Calculated properties

LaPdGaAl2 in Imm2 by HSE12s+SOC -> theoretical band gap 0.00 eV
HfPd4Al3 in R-3m, Ta substituting for Hf, 1 in 4 by optB88-vdW -> density of states within about 0.4 eV of the Fermi level 0.472 states/eV per atom
TaNb2Mo3 in Amm2, (010) surface, 4.8 Å film by r²SCAN+SOC -> density of states within about 0.2 eV of the Fermi level 0.840 states/eV per atom
YRh2Pt in C2/m, neutral Pt vacancy (site 2 of 2), 36-atom cell, from the pure elements by r2SCAN -> defect formation energy 1.93 eV
Ca2Pd3Sb2 in C2/m, (100) surface plane, 9.9 Å thick film by HISS -> work function 3.66 eV
AgAlTe2 in I-42d, Ru substituting for Ag, 1 in 8 by PBEsol (remark: doubtful) -> net spin moment of the cell 0.185 μB, largest spin moment on one atom 0.091 μB
YHfCu10 in Pmmm, neutral Cu vacancy defect (Vac_Cu) (site 1 of 5), 24-atom supercell, referenced to the pure elements by MACE-MPA-0 (machine-learned potential) -> defect formation energy 0.91 eV
Hf2PtS3Se3, Se-site P (P_Se) (site 1 of 3) in a sheet, 1 of 9 replaced by MACE-MPA-0+D3(BJ) (machine-learned potential) -> substitution energy 1.23 eV
Ti3Ru in Immm, (010) surface plane, 6.7 Å thick film by r²SCAN+rVV10 -> density of states within about 0.2 eV of the Fermi level 1.310 states/eV per atom
ScRh2Si2 in I4/mmm by PBEsol -> density of states within about 0.2 eV of the Fermi level 0.427 states/eV per atom
Ca6Mg2N in Fm-3m, (111) surface, 11.8 Å film by WC -> density of states within about 0.2 eV of the Fermi level 0.929 states/eV per atom
Sr2RhGa in R3m, Ga-site Sn (Sn_Ga), 1 of 7 replaced by r2SCAN -> density of states within about 0.4 eV of the Fermi level 0.742 states/eV per atom
Sr2AgO2Br in R-3m, Ag-site Cd (Cd_Ag), 1 of 4 replaced by LAK -> net spin moment of the cell 1 μB, largest spin moment on one atom 0.165 μB
La2Pt3Zn2 in P21/m, Zn-site Li (Li_Zn), 1 of 8 replaced by HSE06 -> density of states within about 0.4 eV of the Fermi level 0.404 states/eV per atom
La5Ti2O12 in C2/m, neutral Ti vacancy defect (Vac_Ti), 38-atom supercell, referenced to the pure elements by r²SCAN+SOC (remark: doubtful: it includes the strain energy of another functional's geometry) -> defect formation energy 16.60 eV
BaMn2Ge2 in I4/mmm, (101) surface plane, 11.5 Å thick film by HSE06 (remark: doubtful) -> work function 4.10 eV